DFT results

Compound  Space group  System  Functional  Remark  Surface energy [J/m²]
MgHfIr2  Fm-3m  (110) surface  r2SCAN  -  2.32
β-Zr2N2S(0001) slab  -  -  r2SCAN  -  1.18
orthorhombic BaB2Se6(0 0 1) slab  Cmce  -  r2SCAN  -  0.05
monoclinic NbSe5(1 0 0) slab  C2/m  -  rev-vdW-DF2  -  0.28
lambda-MnO2(1 1 0) slab  -  -  r2SCAN  -  1.24
tetragonal Ta5Mo4Co(1 1 0) slab  P4/mmm  -  r2SCAN  -  2.83
Bi3InSn2Se8  C2/m  (101) surface  r2SCAN+rVV10  -  0.43
trigonal SrInSnH(10-11) slab  P3m1  -  r2SCAN+rVV10  may be polar  0.83
LuNi2Si2  I4/mmm  (103) surface, no spin  r2SCAN  -  1.65
trigonal K3V5O14(0001) slab  P31m  -  r2SCAN  perhaps lowered by a distortion  0.40
Ta5W3  P4/mmm  (214) surface  r2SCAN+rVV10  -  3.64
orthorhombic Hf3CuO(0 0 1) slab  Cmcm  -  r2SCAN  -  1.92
triclinic PdTe7Se32(-1 1 1) slab  P1  -  r2SCAN+rVV10  perhaps lowered by a distortion  0.23
monoclinic GeNbTe6(1 0 1) slab  Pm  -  r2SCAN+D4  -  0.17
orthorhombic ScSbTe3(1 0 2) slab  Pnma  -  r2SCAN+rVV10  may be polar  0.31
rhombohedral Hf4N3(10-11) slab  R3m  -  r2SCAN  -  2.03
SrPt4As6  C2/c  (110) surface  r2SCAN  may be polar  1.16
tetragonal CdIn2SiAs4(0 0 1) slab  I-42m  -  r2SCAN+rVV10  -  0.89
Ta2V3Os  P63/mmc  (11-21) surface  r2SCAN  -  3.34
Ta4GeB  P4/mcc  (101) surface  r2SCAN  -  2.92
tetragonal Cd5Al2Te8(1 0 0) slab  I-4m2  -  r2SCAN+rVV10  -  0.38
Lu8Y7VO24  P-3m1  (100) surface  r2SCAN  may be polar  1.14
tetragonal Zr4SiAs(1 0 0) slab  P4/mcc  -  r2SCAN  -  1.90
orthorhombic Hf2SnSb3(0 0 1) slab  Pmn21  -  r2SCAN+rVV10  -  1.25